Calculated properties

Q: What does HSE06 give for a Cl–Mg defect pair (ClO–MgZr) in baddeleyite (ZrO2) (charge -2, spin 1/2, on the O site with 3 Zr at a mean 2.09 Å, about C1 symmetry, nucleus: Zr with 7 O at 2.03 to 2.28 Å, 3.98 Å from the atom with the most spin) (remark: hardly checked against measurements for such a metal; the orbital term is left out, and may be large; the isotropic part lacks core polarization)?
A: The axial hyperfine parameter b of ⁹¹Zr (defined by A∥ = a + 2b) is 0.81 MHz.

Task: estimate the HSE06 result for H-decorated O vacancy near the interface of amorphous ZrO2 on amorphous SiO2 (0.3 Å into the a-ZrO2 from interface 1) (remark: one site in one model; a lower structure may be missing; the passivant doesn't stay bonded at the defect; binding against interstitial H probably comes from the glass's unlike sites, not an attraction; includes a wider rearrangement of the stack; not checked against measurements).
Answer: Eb(H) referenced to H interstitial 4.0 Å inside a-SiO2, bound > 0, EF = midgap of a-ZrO2 0.84 eV

Task: estimate the r²SCAN result for O_i in amorphous Ga2O3 (at a site where it sits at charge 0 as a peroxide ion, one O bonded to Ga at 1.93 and 1.95 Å, the other O to Ga at 1.93 Å) (remark: a learned potential made the glass; not checked against measurements, and a related check on crystals missed; a single hole may be bound too weakly; one site in one model; includes a lasting rearrangement of the glass).
Answer: effective electron correlation energy (U) -0.45 eV

Q: What does PBEsol on HSE06 geometries give for a N–Sr defect pair (NO–SrHf) in polar orthorhombic HfO2 in Pca21 (charge 0, spin 1/2, on the O site with 3 Hf at a mean 2.10 Å, about C1 symmetry, nucleus: Hf with 7 O at 2.02 to 2.34 Å, 2.97 Å from the atom with the most spin) (remark: the electron may be partly the host's own)?
A: The Voronoi spin population of the atom is 0.011 electrons.

Task: estimate the RPBE//r²SCAN+rVV10 result for the etch step (*Si)2(*SiH)SnH + H(g) → (*Si)2SnH2 + *SiH• (H• breaking the Sn-Si dimer bond, from the Sn side; Sn in place of the reacting Si atom) on Si(100)-(2×1), with one H on each dimer atom (1.18 nm² cell) (remark: not checked against measurements).
Answer: energy of reaction (infinitely separated reactants to product) -0.78 eV

Task: estimate the r²SCAN+rVV10 result for the reaction Si-O + HBr → Si-Br + H-O of one molecule with one Si-O bond in x = 1.75 composition of a-SiOₓ modeled by Si40O70 (transition state for attack on a representative 1.63 Å Si–O bond, attacked Si coordinated by 4 O, leaving O by 2 Si at 137° to that bond) (remark: the glass is a bond-switching model).
Answer: q_Bader(attacked Si) 3.17 e, Bader effective charge of the departing O atom -1.55 e, net Bader charge on the reacting molecule's Br -0.65 e and transferred-H Bader charge 0.66 e

Q: What does r²SCAN+rVV10 give for individual Sr atom on a free-standing 1H-WS2 monolayer in which O occupies one S site of the upper S plane (transition state for permeation through the layer)?
A: The shortest Sr-W distance is 2.75 Å and the energy penalty for distorting the sheet is 10.78 eV.

Q: What does r²SCAN+rVV10 give for the band of the symmetric B-Cl stretch of Cl bonded to B (mixed with the skeletal bend at B bonded to two Cl and O; motion of the slab's own bonds; one mode per cell) at the reacting site after the step O-H* + BCl3 → O-BCl2* + HCl on Q³ α-cristobalite SiO2(101) surface (4.9 SiOH nm⁻²) (cell covering 1.6 square nanometres) (remark: the product may have lower forms; less sure, as it couples to atoms that were held)?
A: The contrib. of named motion to band is 55 %.

Q: What does rev-vdW-DF2 give for the surface reaction SiH4_ads → SiH3_ads + H_ads on Ir(211) with 14.6 × 10¹⁴ cm⁻² of preadsorbed F (1.09 nm² of surface per periodic cell) (remark: this method missed its lab check on clean surfaces' barriers; the layer has a lower arrangement that the search missed; counts from the reactant's rearranged layer; the top may be too high, as its layer is in a higher form than the reactant's; the barrier may be too low, as DFT didn't follow the whole path; any barrier to entering the layer is left out)?
A: The saddle-point energy with respect to the gaseous reactant is 0.11 eV.

Q: What does HSE06 give for Ti-site Rh (RhTi) in ordered PbZr0.5Ti0.5O3 in R3m (using elemental reference phases for the atomic chemical potentials) (remark: a hybrid suits this metal reservoir poorly; not checked against measurements)?
A: The ΔEf(q = -3) with the Fermi energy at the VBM is 15.67 eV.

Q: What does PBEsol give for a perfect crystal of fcc Cu (pulled normal to (513) at 0 K with the lateral lattice held and no shear, in its smallest cell, which allows no slip, tension positive)?
A: The normal stress at 31.5% elongation is 23.3 GPa, the normal stress at 33% elongation is 23.3 GPa, the normal stress at 36% elongation is 23.2 GPa and the normal stress at 39% elongation is 22.9 GPa.

Task: estimate the r²SCAN result for Zn on Ga's site next to a vacancy of Ga in zinc-blende GaAs in F-43m (net spin 2 μB at charge 0 and 1 μB at charge -1) (remark: the same atoms are lower as another defect; it has rearranged away from the named sites; the spin is unsure; one vibration describes it poorly; such values missed their lab check).
Answer: effective harmonic phonon energy of the q = 0 potential energy curve in the 0/-1 configuration coordinate diagram 12 meV, Huang–Rhys S of the final charge state -1 after a vertical transition at the geometry of charge state 0 45, effective harmonic phonon energy of the q = -1 potential energy curve in the 0/-1 configuration coordinate diagram 14 meV and 0 K emission peak width (FWHM) for capture of a CBM electron by the 0 charge state 0.07 eV

Q: What does HSE06 give for Al-site Cd (CdAl) in α-Al2O3 in R-3c (charge +1, spin 1, about C3 symmetry, nucleus: O with 3 Al at 1.84 to 1.96 Å and 1 Cd at 2.04 Å, 2.8 Å from the atom with the most spin, mean of 3 alike)?
A: The ¹⁷O principal hyperfine coupling constant (smallest in magnitude) is 6.92 MHz, the intermediate-magnitude principal value of the ¹⁷O hyperfine tensor is 6.97 MHz, the ¹⁷O principal hyperfine coupling constant (largest in magnitude) is -52.8 MHz and the core-polarisation term of the isotropic ¹⁷O HFCC is 16.6 MHz.

Q: What does HSE06 on r²SCAN geometries give for an O atom (bonded to 3 In and 1 Ga; 2.91 Å from the defect) at an O vacancy (charge 0; the missing O was bonded to 1 In and 2 Ga; nearest metals In at 1.6 Å, Ga at 1.8 Å, Ga at 2.1 Å, In at 2.9 Å and In at 3.6 Å) in amorphous In-Ga-Zn-O (In:Ga:Zn = 2:3:1) (remark: such values missed their lab check; a learned potential made the glass)?
A: The ¹⁷O QCC (C_Q) is 1.98 MHz.

Task: estimate the HISS result for a Ge dangling bond (backed by two Si and one Ge) with B in place of the Ge near the interface of SiO2 on relaxed Si0.25Ge0.75(001) (z = 1.4 Å into Si0.25Ge0.75, with z = 0 at interface 1) (remark: one site in one model; the same calculation in HSE06 missed its lab check).
Answer: ε(0/-1) − E_VBM, Si0.25Ge0.75 0.91 eV

Q: What does PBE0-D3(BJ) on r²SCAN+rVV10 geometries give for the reaction Ca-O + H2 → Ca-H + H-O of one molecule with one Ca-O bond in non-crystalline CaMgSi2O6 (averaged over 3 representative bonds) (remark: the same calculation in r2SCAN+rVV10 missed its lab check on reaction energies; a learned potential made the glass; the search is unsure in glasses with a metal; many such bonds gave no path; at some sites the attacked bond doesn't fully break; at some sites it includes a lasting rearrangement of the glass)?
A: The reaction energy relative to the gas-phase molecule and the pristine glass (negative = exothermic) is 2.04 eV.

Task: estimate the LAK on r²SCAN geometries result for a Ga atom (bonded to 5 O at 1.85 to 2.11 Å) (the higher in coupling of 2 such) in a-InGaO (In:Ga = 1:2) (pristine, quenched model 3) (remark: such values missed their lab check; a learned potential made the glass).
Answer: quadrupole interaction constant C_Q of the ⁷¹Ga nucleus 24.7 MHz

Task: estimate the r²SCAN+rVV10//rev-vdW-DF2 result for the reaction Al(CH3)3* → Al(CH3)2* + CH3* on Al-terminated RuAl(100) precovered with 2.5 (EtCp) per nm² (1.61 nm² of surface per periodic cell) (remark: the same calculation in rev-vdW-DF2 missed its lab check on clean surfaces' barriers; the barrier may be far too high, as the path may not begin at the reactant's lowest pose; the saddle has no imaginary mode on a rigid slab; the layer rearranges into a higher form than its reference, and a lower one may exist; the search may have missed a lower arrangement of the layer; it binds differently on the clean surface; the clean surface's cell may differ in width).
Answer: coverage-induced shift of the transition-state energy from its clean-surface value, both relative to the gas phase 0.60 eV

Q: What does HSE06 give for a Si–O defect pair (Si_Hf–O_i) in ordered Hf0.5Zr0.5O2 in Pc (polar orthorhombic phase, Hf and Zr in alternate (001) planes, charge -1, spin 1/2, about C1 symmetry, nucleus: Hf with 7 O at 2.04 to 2.22 Å, 3.42 Å from the atom with the most spin) (remark: this charge is never the stable one; the isotropic part lacks core polarization)?
A: The hafnium-177 hyperfine interaction tensor eigenvalue closest to zero is -6.89 MHz, the intermediate-magnitude principal value of the ¹⁷⁷Hf hyperfine tensor is -10.1 MHz and the hafnium-177 hyperfine interaction tensor eigenvalue farthest from zero is -10.8 MHz.

Task: estimate the DD-PBE0 on HSE06 geometries result for B-site Al (AlB) in hexagonal BN (at the measured lattice, charge -1, spin 1/2, about Cs symmetry, nucleus: B with 3 N at 1.44 to 1.45 Å, 2.53 Å from the atom with the most spin, mean of 2 alike) (remark: this charge is never the stable one).
Answer: isotropic ¹¹B hyperfine coupling constant -0.65 MHz, axial part b of the boron-11 hyperfine tensor (where A∥ = a + 2b) 1.41 MHz, CQ(¹¹B) 3.65 MHz and Voronoi spin population of the atom 0.023 electrons

Q: What does HSE06 give for a pair made of Si-site As and Si-site vanadium in 4H-SiC in P63mc (on a hexagonal Si lattice site and a quasi-cubic Si lattice site, respectively, total spin moment 1 μB in the +1 charge state and 2 μB in the 0 charge state)?
A: The ε(0/+) − Ev is 1.53 eV and the Ec − ε(0/+) is 1.61 eV.

Q: What does r²SCAN give for Fe in solid solution in TiSi2 in Cmcm (element-rich limits at μi = μi(pure element) or where a vacancy formation energy reaches zero, other compounds neglected) (remark: this method missed its lab check; this route is in doubt)?
A: The equilibrium activation energy Q for diffusion via Ti vacancies in the Ti-rich limit, measured from its lowest-energy site is 9.65 eV and the equilibrium activation energy Q for diffusion via Ti vacancies in the Si-rich limit, measured from its lowest-energy site is 6.18 eV.

Task: estimate the r²SCAN result for 4H-SiC (P63mc) with Sb on 0.781% of the C sites (3.8×10²⁰ cm⁻³) (periodic array of neutral dopants, site beside 4 Si (hexagonal), at the undoped r2SCAN lattice, site symmetry 3m, no spin-orbit coupling) (remark: not checked against measurements; another form is close in energy, and other methods may prefer it).
Answer: CBM energy of the doped crystal relative to the pristine CBM, after alignment at the host cores -0.063 eV, retained spectral weight at the conduction band minimum (CBM) 88 % and Sb share of the CB edge 2.0 %

Q: What does LAK with a full core hole on r²SCAN geometries give for an O atom (neighbours Zn at 1.94 Å (which has 4 O), Zn at 1.95 Å (4 O), Zn at 2.02 Å (4 O), In at 2.23 Å (6 O); 3.99 Å from the defect) at an O vacancy (charge 0; the missing O was bonded to 2 In and 2 Zn; nearest metals In at 1.2 Å, Zn at 2.0 Å, In at 2.5 Å, Zn at 2.7 Å and Zn at 3.6 Å) in a-InZnO (In:Zn = 1:5) (smeared by 1 eV, energy axis anchored to the peak position measured for ZnO) (remark: not checked against measurements; a learned potential made the glass)?
A: The O K-edge absorption cross section at the 1st of 3 peaks is 0.95 Mb, the cross section at the 2nd of 3 maxima in the O K-edge NEXAFS is 0.98 Mb and the O K-edge XANES peak cross-section (peak 3 of 3) is 0.38 Mb.

Q: What does HSE06-D3(BJ)//r²SCAN+rVV10 give for the reaction Ga(CH3)3(g) + NH2* → NH(Ga(CH3)2)* + CH4(g) (exchange with a surface group; the two bonds swap partners) at a surface Ga atom on otherwise uncovered (10-10) surface of GaN (neighbouring N atom carrying H, lateral cell area 1.32 nm²) (remark: not checked against measurements)?
A: The pre-reaction adsorption energy, negative when bound is -1.76 eV, the reaction energy from separated reactants to separated products is -1.56 eV, the energy of the adsorbed products relative to the separated reactants, before desorption is -1.93 eV and the E_des (product) is 0.36 eV.

Q: What does r²SCAN on r²SCAN+rVV10 geometries give for a surface Ge atom (bonded to 2 Ge; 0.4 Å above the adsorbate-free surface's top heavy atom) beside intact adsorbed CH2 on Si0.5Ge0.5(100)-(2×1), with one H on each dimer atom (coverage 0.82 per nm²) (remark: one random arrangement of the alloy; partly dissociated, with a bond stretched by over 18%; at best metastable, as a reacted form is lower; a bond of the surface opens)?
A: The ground-state partial charge on Ge from Bader analysis is 0.26 e and the Bader charge of Ge with the core hole (hole charge included) is 0.09 e.

Q: What does r²SCAN on r²SCAN+rVV10 geometries give for a surface Pt atom (bonded to 9 Pt, and to O of the adsorbate; level with the adsorbate-free surface's top heavy atom; one of 3 alike) beside intact adsorbed O2 on bare Pt(111) (coverage 0.94 per nm²)?
A: The ground-state partial charge on Pt from Bader analysis is 0.15 e, the Bader charge of Pt with the core hole (hole charge included) is 0.17 e and the highest minus lowest initial-state Pt 4f7/2 core-level shift (CLS) among like atoms is 0.20 eV.

Task: estimate the r²SCAN+rVV10//rev-vdW-DF2 result for the sublimation 1/2 La2(C2H12B2N)6(s) → LaB6C6H36N3(g) (C2H12B2N has SMILES [BH3-][N+]([BH3-])(C)C) (molecular crystal, space group Pna21, 4 formula units per primitive cell, hypothetical packing copied from the Y analogue) (remark: the same calculation in rev-vdW-DF2 missed its lab check on differences between like compounds).
Answer: static energy of sublimation ΔE_sub, phonons and molecular vibrations excluded 124.6 kJ/mol and heat of sublimation at 298 K (approximated as static energy − 2RT) 119.6 kJ/mol

Task: estimate the ωB97X-D3(BJ) result for the gas-phase protonolysis TS for Mo(CH3O)F5 + CH3OH → Mo(CH3O)2F4 + HF (along the singlet reaction coordinate).
Answer: absolute value of the imaginary frequency 280 cm-1 and Hirshfeld group charge Q of the atoms originating from the first reactant -0.02 e

Q: What does LAK with a full core hole on r²SCAN geometries give for an O atom (neighbours Zn at 1.82 Å (which has 3 O), In at 2.10 Å (5 O), In at 2.23 Å (5 O); 3.91 Å from the defect) at an O vacancy (charge 0; the missing O was bonded to 3 In and 1 Ga; nearest metals In at 2.0 Å, Ga at 2.0 Å, In at 2.2 Å, In at 2.5 Å and Zn at 3.5 Å) in a-InGaZnO4 (low density, 4.75 g/cc) (smeared by 1 eV, energy axis anchored to the peak position measured for ZnO) (remark: such values missed their lab check; a learned potential made the glass)?
A: The location of the 5th of 5 maxima in the O K-edge absorption cross-section is 546.8 eV.

Q: What does RPBE//rev-vdW-DF2 give for the reaction ScCl3(g) + 7/2 Si2Cl6(g) → ScSi(s) + 6 SiCl4(g) (remark: this method missed its lab check, putting depositions too far uphill)?
A: The E_elec(products) − E_elec(reactants) is 0.32 eV, the Gibbs free energy of reaction at 200 °C and 1 bar partial pressure of each gas is -0.20 eV, the Gibbs free energy of reaction at 300 °C and 1 bar partial pressure of each gas is -0.28 eV and the Gibbs free energy of reaction at 400 °C and 1 bar partial pressure of each gas is -0.36 eV.

Task: estimate the r²SCAN+rVV10 result for the reaction In(CH3)2* + H* → InCH3* + CH4(g) (elimination from an adsorbed fragment; the group's CH3 leaves with the other site's H) at two bonded surface atoms (Al-H and N-In(CH3)2) on AlN(10-10) slab, otherwise clean (calculated in a cell of 1.23 square nanometers) (remark: not checked against measurements; a higher saddle may lie on the way; other bonds change too; the forward barrier counts from a state in which a bond has already changed; the saddle covers only a later part of the step; the saddle covers only part of the step; the surface rearranged as it relaxed).
Answer: activation barrier for the reverse reaction, starting from the adsorbed products 1.73 eV